Q: What does transition-state theory on optB88-vdW//r²SCAN+rVV10 give for tetrakis(dimethylamido)molybdenum adsorbed on a full inhibitor layer of acetic acid (bound by AcOH → C2H3O2* + ½ H2; 7.4 per nm²) on W (110), bare (1.48 nm² cell, gas at 10 Pa) (remark: not checked against measurements; with estimated vibrations)?
A: The base-10 logarithm of the equilibrium fractional coverage of the intact adsorbate at 250 °C, without reactions is -8.7.